Compound; Symmetry; Theory; Volume [Å³ per atom]
Ti4V2C3; P31m, No. 157; HSE06 hybrid DFT; 12.0